r2SCAN meta-GGA gives IrAl2 (#63) a Fermi-level density of states of 0.17 per eV per atom.
r2SCAN meta-GGA predicts that beta1-NiZn (#123) has a real part of the dielectric function at 633 nm of -8.6 and an imaginary part of the dielectric constant at a wavelength of 633 nm of 14.
r2SCAN meta-GGA predicts that LaY3S4 (#65) has a La-site V_zz of 1.27 ×10²¹ V/m², an asymmetry parameter η of the La EFG tensor of 1, a La quadrupolar coupling magnitude of 6.35 MHz and a position of the highest-frequency peak in the lanthanum NQR spectrum of 1.21 MHz.
r²SCAN+U predicts that Cu3Ni4ZrO12 (#204) has a Cu-site V_zz of -10.1 ×10²¹ V/m², an asymmetry parameter η of the Cu EFG tensor of 0.54, a Cu quadrupolar coupling magnitude of 53.6 MHz, a position of the highest-frequency peak in the copper NQR spectrum of 28.0 MHz, a Ni-site V_zz of -1.09 ×10²¹ V/m² and an asymmetry parameter η of the Ni EFG tensor of 0.00.
r2SCAN meta-GGA gives ThHf2N4 (#63) a Hf–N nearest-neighbor distance of 2.16 Å and a Th–N nearest-neighbor distance of 2.34 Å.
r2SCAN meta-GGA predicts that NaRhBi (P4/nmm) has a Na-site V_zz of -0.41 ×10²¹ V/m², an asymmetry parameter η of the Na EFG tensor of 0.00, a Na quadrupolar coupling magnitude of 1.02 MHz, a position of the highest-frequency peak in the sodium NQR spectrum of 0.510 MHz, a Rh-site V_zz of 0.24 ×10²¹ V/m² and an asymmetry parameter η of the Rh EFG tensor of 0.00.
r2SCAN meta-GGA gives NbNi4Ga (#12) an interband contribution to ε_2 at 3 eV of 23 and an interband contribution to ε_2 at 5 eV of 8.8.
r²SCAN+rVV10 gives Y4Bi3As (Cmmm) an interband contribution to ε_2 at 3 eV of 14 and an interband contribution to ε_2 at 5 eV of 9.9.
r²SCAN+rVV10 predicts that CsEuS2 (#166) has an average Bader charge of Cs of 0.79 e, an average Bader charge of Eu of 1.77 e and an average Bader charge of S of -1.28 e.
r2SCAN meta-GGA predicts that the 193Ir Mössbauer spectrum of Ba4Sr5Ir (#139) has an isomer shift (IS) at the Ir site relative to Ir metal of 2.66 mm/s.
r2SCAN meta-GGA predicts that Zn3Al24O40 (#8) has a ΔH_f of -3.05 eV/atom.
HSE06 hybrid DFT gives Ba2SrIn2As4 (#12) a calculated bandgap of 0.73 eV.